crystal  symmetry  system  theory  remark  total magnetization of the cell [μB]  largest on-site spin moment [μB]
Cu2ZnI4  P-42m  Ga substituting for Zn, 1 in 4  DFT-r2SCAN  -  1  0.246
ZnFePO5  P-1  neutral O vacancy (site 2 of 5), 32-atom cell  DFT-PBEsol  doubtful: the moment doesn't fit the electron count, so bands are partly filled on this k-mesh  1.093  3.503
HfVBr6  P-31m  neutral Hf interstitial, 24-atom cell  DFT (LDA)  -  8.933  2.233
zinc telluride  P6_422, hexagonal  Fe atom occupying a Zn lattice site (FeZn), 1 in 12  DFT-r2SCAN  -  4  3.455
Ba2ZrTiO6  P4mm  Sc substituting for Ti, 1 in 4  RS-DDH  doubtful: the k-mesh, or the interpolation on it, may be too coarse  0.500  0.135
SrPtO3  Cmcm  neutral H interstitial, 30-atom cell  DFT (LDA)  doubtful: the moment doesn't fit the electron count, so bands are partly filled on this k-mesh  0.755  0.191
SnGe5  P63mc  neutral Ge vacancy (site 4 of 5), 48-atom cell  DFT-r2SCAN  doubtful  0.222  0.091
Mo2 S2 Se1 Te1  -  As atom occupying a S lattice site (AsS) (site 2 of 2) in a sheet, 12.5% As  DFT-PBEsol  doubtful: the moment doesn't fit the electron count, so bands are partly filled on this k-mesh  0.774  0.079
Hg4SSe3  Pmn21  P substituting for Se (site 2 of 2), 1 in 12  r²SCAN+rVV10  doubtful  0.499  0.076
F3 O4 P1 Sn3  P1, triclinic  N atom occupying an O lattice site (NO) (1-fold site), 1 in 12  SCAN+rVV10  -  1  0.351
α-PbO2-type titanium dioxide  -  Lu atom occupying a Ti lattice site (LuTi), 1 in 16  DD-r²SCANH  doubtful  0.500  0.102
Al1 C1 Ga6 N6  C2, monoclinic  middle pair  r²SCAN+D3(BJ)-ATM  doubtful: the moment doesn't fit the electron count, so bands are partly filled on this k-mesh  1.802  0.342
wurtzite CdS  P63mc  Ge substituting for S, 1 in 24  DFT-r2SCAN  -  2  0.565
Cd1 O5 Zn4  Imm2, orthorhombic  As atom occupying an O lattice site (AsO) (next to 2 Cd and 2 Zn), 1 in 15  MGGAC  -  1  0.324
Ag1 Fr1 S1  Cmcm, orthorhombic  neutral vacant Fr site (VFr), 24-atom cell  DFT-r2SCAN  doubtful: the moment doesn't fit the electron count, so bands are partly filled on this k-mesh  0.777  0.062
BiF3  Pnma  neutral F vacancy (3-fold site), 32-atom cell  DFT (LDA)  -  1  0.790
chalcopyrite copper gallium telluride  -  Co atom occupying a Cu lattice site (CoCu), 1 in 8  v2-sregTM  -  2.006  1.758
barium calcium tantalate  P-3m1, trigonal  W atom occupying a Ta lattice site (WTa), 1 in 6  DFT-PBEsol  -  1  0.305
Ge2 Hf1 O8 Ti1  Imm2, orthorhombic  neutral vacant Ge site (VGe) (site 1 of 2), 24-atom cell  AM05  doubtful: the moment doesn't fit the electron count, so bands are partly filled on this k-mesh  3.877  0.583
Ge1 I2 La2  R-3m, rhombohedral  P atom occupying a Ge lattice site (PGe), 1 in 7  r²SCAN-L  doubtful  0.373  0.011
Mg2 Pb5 S7  C2/m, monoclinic  Sb atom occupying a S lattice site (SbS) (site 1 of 4), 1 in 21  optB88-vdW  doubtful  0.421  0.131
Cr4 Ge1 Se8  R-3m, rhombohedral  Mn atom occupying a Cr lattice site (MnCr) (site 2 of 2), 1 in 8  DFT-HSE06  -  21.53  3.733
silver tetracyanoborate  P-43m, cubic  Re atom occupying an Ag lattice site (ReAg), 1 in 4  AM05  -  1.999  0.897
γ-tellurium dioxide  -  P atom occupying an O lattice site (PO) (next to 1 Te), 6.25% P  WC  -  1  0.301
Cl2 Mg1 O8  P2_1/c, monoclinic  F atom occupying an O lattice site (FO) (site 4 of 4), 1 in 32  WC  -  1  0.251
mullite-type Bi2Al4O9  -  Cr atom occupying a Bi lattice site (CrBi), 1 in 4  SCAN+rVV10  -  3  2.781
nickel tetrafluoride  P-1, triclinic  O atom occupying a F lattice site (OF) (3-fold site), 1 in 28  N12  -  13  1.622
Ba2 La1 O6 Ru1  R-3, rhombohedral  neutral vacant Ba site (VBa), 30-atom cell  DFT-r2SCAN  not the ground state  7  1.711
Ba3Sc4O9  R-3m  Rb substituting for Ba (9-fold site), 16.7% Rb  DFT-PBEsol  doubtful: the moment doesn't fit the electron count, so bands are partly filled on this k-mesh  0.753  0.138
bixbyite scandium oxide  -  Sn atom occupying a Sc lattice site (SnSc) (site 2 of 2), 1 in 16  r²SCAN+rVV10  -  1  0.216
Ba1 La2 O5 Pd1  P4/mbm, tetragonal  P atom occupying an O lattice site (PO) (6-fold site), 1 in 20  TM  -  0.999  0.250
hexagonal triuranium octoxide  -  Hf atom occupying a U lattice site (HfU), 16.7% Hf  DFT-r2SCAN  -  2  0.844